At the DFT (PBE) level, In8AlGaSb10 (Cm) shows an energy of mixing from In4GaSb5 and In4AlSb5 in the Imm2 structure of 0.151 meV/atom.